Calculated properties

LDA (VWN) gives CdCa2I6 (space group C2/m) an average electron effective mass of 0.37 m₀.